orthorhombic La4Zn4Ge2InSn (#44) / MACE-MPA-0 (machine-learned potential) (remark: doubtful: the cell and its end members may not have kept one structure) / ΔE_mix vs. P-6m2 La2Zn2GeSn and P-6m2 La2Zn2GeIn -5.033 meV atom⁻¹